Simulation summary

We ran r2SCAN with semicore states on an O atom (bonded to 2 Ga and 1 Zn at 1.82 to 2.02 Å) in amorphous InGaZnO_x (In/Ga/Zn molar ratio 1/3/6) (defect-free, melt-quenched sample 8) (remark: such values missed their lab check; a learned potential made the glass) and found that its ¹⁷O C_Q is 5.79 MHz. We ran HSE06 on r2SCAN geometries on an O atom (bonded to 1 In and 2 Ga; to 3 Ga without the defect; 2.73 Å from the defect) at an O vacancy holding one H (charge +1; as H on metal; the missing O was bonded to 1 In and 2 Ga; nearest metals Ga at 1.8 Å, In at 2.3 Å, Ga at 3.0 Å, Ga at 3.6 Å and Ga at 3.7 Å) in amorphous ternary oxide containing indium and gallium in a mole ratio of 1 to 5 (remark: such values missed their lab check; a learned potential made the glass; includes a lasting rearrangement of the glass; the sign means little, as η is near 1) and found that its ¹⁷O C_Q is 5.95 MHz. We ran LAK on r2SCAN geometries on an O atom (bonded to 1 In and 2 Ga; to 2 In and 2 Ga without the defect; 3.57 Å from the defect) at an O vacancy holding one H (charge -1; as H on metal; the missing O was bonded to 1 In and 2 Ga; nearest metals In at 1.8 Å, Ga at 1.8 Å, Ga at 2.4 Å, Ga at 3.2 Å and Ga at 3.3 Å) in amorphous InGaZnO_x (In/Ga/Zn molar ratio 1/4/1) (remark: such values missed their lab check; a learned potential made the glass; metals trap two of the electrons, and in HSE06 such forms are almost never as stable as charge +1) and found that its ¹⁷O C_Q is 2.99 MHz. When an O atom (bonded to 1 In and 2 Ga; 3.99 Å from the defect) at an O vacancy holding two H (charge +2; as one H on metal and a hydroxyl; the missing O was bonded to 1 In and 2 Ga; nearest metals Ga at 1.9 Å, In at 1.9 Å, Ga at 3.1 Å, Ga at 3.2 Å and Ga at 3.6 Å) in amorphous InGaZnO_x (In/Ga/Zn molar ratio 2/3/1) is calculated with LAK on r2SCAN geometries (remark: such values missed their lab check; a learned potential made the glass; includes a lasting rearrangement of the glass), the ¹⁷O C_Q is 4.71 MHz. When an O atom (bonded to 2 In and 2 Ga; 3.72 Å from the defect) at an O vacancy with one H 2.4 Å away (charge -1; as H on metal; the missing O was bonded to 1 In and 2 Ga; the metals nearest to the vacant site are Ga at 1.3 Å, In at 1.9 Å, Ga at 2.2 Å, Ga at 3.6 Å and In at 3.6 Å) in amorphous ternary oxide containing indium and gallium in a mole ratio of 1 to 1 is calculated with LAK on r2SCAN geometries (remark: such values missed their lab check; a learned potential made the glass; metals trap two of the electrons, and in HSE06 such forms are almost never as stable as charge +1), the ¹⁷O C_Q is 2.93 MHz. We ran LAK on r2SCAN geometries on an O atom (bonded to 4 Zn; 3.94 Å from the defect) at interstitial H (charge -1; as a hydroxyl; nearest metals Zn at 2.5 Å, Zn at 2.6 Å, Ga at 2.6 Å, Zn at 2.7 Å and Zn at 3.0 Å) in amorphous In-Ga-Zn oxide (In:Ga:Zn = 5:1:6) (remark: such values missed their lab check; a learned potential made the glass; it may ionize in a larger cell; metals trap two of the electrons, and in HSE06 such forms are almost never as stable as charge +1; includes a lasting rearrangement of the glass) and found that its ¹⁷O C_Q is -1.97 MHz. We ran LAK on r2SCAN geometries on an O atom (bonded to 4 Ga at 1.91 to 2.23 Å) in amorphous Ga2O3 (defect-free, melt-quenched sample 8) (remark: such values missed their lab check; a learned potential made the glass) and found that its ¹⁷O C_Q is 2.12 MHz. When an O atom (bonded to 1 Ga and 3 Zn; 3.31 Å from the defect) at an O vacancy (charge +2; the missing O was bonded to 4 Zn; nearest metals Zn at 2.1 Å, Zn at 2.4 Å, Zn at 2.5 Å, Zn at 2.5 Å and Zn at 3.0 Å) in amorphous Ga-Zn oxide (Ga:Zn = 1:5) is calculated with r2SCAN (remark: such values missed their lab check; a learned potential made the glass; the sign means little, as η is near 1), the ¹⁷O C_Q is 2.36 MHz and the asymmetry parameter η of the electric field gradient tensor is 0.92. When an O atom (bonded to 2 In, 1 Ga and 1 Zn; 3.75 Å from the defect) at an O vacancy (charge 0; the missing O was bonded to 2 In, 1 Ga and 1 Zn; nearest metals Ga at 2.2 Å, Zn at 2.2 Å, In at 2.3 Å, In at 2.6 Å and In at 3.0 Å) in amorphous InGaZnO_x (In/Ga/Zn molar ratio 2/1/1) is calculated with LAK on r2SCAN geometries (remark: such values missed their lab check; a learned potential made the glass; includes a lasting rearrangement of the glass), the ¹⁷O C_Q is -1.96 MHz. When an O atom (bonded to 1 In and 2 Ga; 3.86 Å from the defect) at interstitial H (charge -1; as H on metal; nearest metals In at 1.8 Å, In at 1.8 Å, Ga at 3.0 Å, Ga at 3.1 Å and In at 3.3 Å) in amorphous ternary oxide containing indium and gallium in a mole ratio of 2 to 1 is calculated with LAK on r2SCAN geometries (remark: such values missed their lab check; a learned potential made the glass; usually not the lowest form at this charge), the ¹⁷O C_Q is 2.88 MHz. We ran HSE06 on r2SCAN geometries on an O atom (bonded to 1 Ga and 2 Zn; to 2 Ga and 2 Zn without the defect; 2.13 Å from the defect) at an O vacancy (charge 0; the missing O was bonded to 2 Ga and 2 Zn; nearest metals Zn at 2.1 Å, Ga at 2.2 Å, Ga at 2.2 Å, Zn at 2.3 Å and Ga at 3.5 Å) in amorphous ternary oxide containing gallium and zinc in a mole ratio of 2 to 1 (remark: such values missed their lab check; a learned potential made the glass; the sign means little, as η is near 1) and found that its ¹⁷O C_Q is -4.88 MHz. When an O atom (bonded to 2 In and 2 Zn; to 2 In and 3 Zn without the defect; 3.41 Å from the defect) at an O vacancy holding two H (charge 0; as two H on metals; the missing O was bonded to 2 In and 2 Zn; nearest metals In at 2.1 Å, Zn at 2.2 Å, Zn at 2.4 Å, In at 2.8 Å and Zn at 3.0 Å) in amorphous ternary oxide containing indium and zinc in a mole ratio of 1 to 2 is calculated with LAK on r2SCAN geometries (remark: such values missed their lab check; a learned potential made the glass; includes a lasting rearrangement of the glass), the ¹⁷O C_Q is 1.64 MHz.